| crystal | system | theory | remark | result |
|---|---|---|---|---|
| missing O atom with 2 Cl atoms added, near the boundary of amorphous Al₂O₃ on amorphous InGaZnO₄ | in the amorphous InGaZnO₄, 0.2 Å away from interface 1 | HISS | one site in one model; a lower structure may be missing; not checked against measurements | ΔE of the passivation reaction with Cl₂ molecules as reference, EF = midgap of a-InGaZnO₄ (ΔE < 0 exothermic) 0.22 eV; passivation energy, 2 HCl in and H₂ out, exothermic < 0, Fermi level at amorphous InGaZnO₄ mid-gap 2.26 eV |
| oxygen-vacancy–chlorine complex near the interface of an amorphous HfO₂ film on amorphous In₂O₃ | in the amorphous HfO₂, 2.0 Å away from interface 1 | r2SCAN | one site in one model; a lower structure may be missing; includes a wider rearrangement of the stack; not checked against measurements | ΔE of the passivation reaction with Cl₂ molecules as reference, EF = midgap of a-In₂O₃ (ΔE < 0 exothermic) 0.03 eV; reaction energy of passivation by HCl with release of 1/2 H₂, Fermi level at midgap of amorphous In₂O₃ (negative = exothermic) 1.00 eV |
| a Si dangling bond (backed by two O and one Ge) with added Cl near the interface of SiO2 on Ge(001) | 1.1 Å into the amorphous SiO2 from interface 2 | r2SCAN | one site in one model; the site was built around H, so may be tight; a lower structure may be missing; not checked against measurements | passivation energy relative to Cl₂ molecules (negative if exothermic) with the Fermi level at Ge midgap -2.28 eV; ΔE_rxn for passivation (HCl in, 1/2 H₂ out, EF at Ge midgap, neg. = exothermic) -1.31 eV |
| an As dangling bond (backed by two Ga) with added Cl near the interface of Al2O3 on As-terminated GaAs(001) | 0.7 Å into the GaAs from interface 1, the upper As-terminated (001) face of GaAs against Al2O3 | r2SCAN | one site in one model; the site was built around H, so may be tight; a lower structure may be missing; the passivant doesn't stay bonded at the defect; the defect moves or rebonds away from this site; not checked against measurements | energy change upon passivation, with atoms supplied by or released as Cl₂ molecules and the Fermi energy at the center of the GaAs bandgap (negative when exothermic) -2.35 eV; passivation reaction energy (negative if exothermic) from HCl, releasing 1/2 H2 (Fermi level at mid-gap of GaAs) -1.38 eV |
| vacant O site with chlorine introduced, located close to where amorphous Al₂O₃ meets the (001) face of bixbyite In₂O₃ | 7.3 Å away from interface 1, within the bixbyite In₂O₃ | HISS | one site in one model; not checked against measurements | defect passivation energy for atom exchange with Cl₂ molecules at a mid-gap Fermi level in bixbyite-type In₂O₃ (negative when exothermic) -0.32 eV; passivation reaction energy (negative if exothermic) from HCl, releasing 1/2 H2 (Fermi level at mid-gap of bixbyite In2O3) 0.70 eV |
| oxygen-vacancy–chlorine complex near the interface of an amorphous SiO₂ film on amorphous InGaZnO₄ | in the amorphous InGaZnO₄, 3.3 Å away from interface 1 | r2SCAN | one site in one model; includes a wider rearrangement of the stack; a lower structure may be missing; not checked against measurements | ΔE of the passivation reaction with Cl₂ molecules as reference, EF = midgap of a-InGaZnO₄ (ΔE < 0 exothermic) 0.16 eV; reaction energy of passivation by HCl with release of 1/2 H₂, Fermi level at midgap of amorphous InGaZnO₄ (negative = exothermic) 1.13 eV |
| •Si≡O3 center with Cl added close to the SiO₂/4H-SiC{0001} interface | 4.6 Å from interface 1 on the amorphous SiO₂ side, Si-face (0001) 4H-SiC/SiO₂ interface | HISS | one site in one model; the site was built around H, so may be tight; a lower structure may be missing; not checked against measurements | passivation reaction energy referenced to Cl₂ molecules, with the Fermi level at midgap of 4H-SiC (negative = exothermic) -2.92 eV; passivation reaction energy (negative if exothermic) from HCl, releasing 1/2 H2 (Fermi level at mid-gap of 4H-SiC) -1.90 eV |
| Ga dangling bond (backed by three N) with added Cl near the interface of SiO2 on the polar faces of GaN | 0.7 Å deep in GaN, interface 1, Ga-face (0001) GaN/SiO₂ | HSE06 | one site in one model; the site was built around H, so may be tight; a lower structure may be missing; the passivant also bonds to other atoms; not checked against measurements | energy change upon passivation, with atoms supplied by or released as Cl₂ molecules and the Fermi energy at the center of the GaN bandgap (negative when exothermic) -0.93 eV; passivation reaction energy (negative if exothermic) from HCl, releasing 1/2 H2 (Fermi level at mid-gap of GaN) 0.05 eV |